Computed values

Sb (0001) bonded to BaO-terminated BaZrO3 (001) (cubic perovskite structure) by r2SCAN+rVV10 → interfacial distance 3.33 angstrom
Nb6PdAu [Pm-3] by r2SCAN → color parameter b* 0.00
La2Pt3AuSn4 [P-4m2] by r2SCAN → gold electric field gradient (V_zz) -9.44 ×10²¹ V/m², quadrupole asymmetry parameter for gold 0.00
ZnO [P6_3mc], hole carriers by HSE06 + SOC → Seebeck coefficient α for a doping density of 1e+18/cm³ at 600 K 746 μV K⁻¹, Seebeck coefficient α for a doping density of 1e+19/cm³ at 600 K 548 μV K⁻¹, Seebeck coefficient α for a doping density of 1e+20/cm³ at 600 K 351 μV K⁻¹, Seebeck coefficient α for a doping density of 1e+21/cm³ at 600 K 170 μV K⁻¹
La2Au2Ga3 [C2/m] by r2SCAN → gold electric field gradient (V_zz) 9.93 ×10²¹ V/m², quadrupole asymmetry parameter for gold 0.60
Cu3PSe4 [I-42m], Cr_Cu center, Wyckoff 4d, x = 0, y = 0.5, z = 0.25 by HSE06 → charge-state transition level (+/0) referenced to the VBM 0.49 eV, donor ionization energy (+/0) 0.46 eV
CuSF [P-1] by r2SCAN → Drude plasma energy ħΩ_p 2.70 eV, root-mean-square Fermi velocity 4.05 ×10⁵ m/s, ρ·λ 29.7 ×10⁻¹⁶ Ω m², smallest principal plasma frequency 1.44 eV, largest principal plasma frequency 3.35 eV, ρ × λ (best axis) 20.2 ×10⁻¹⁶ Ω m²
4H-SiC, conduction electrons by HSE06 + SOC → Seebeck coefficient α for a doping density of 1e+20/cm³ at 300 K -108 μV K⁻¹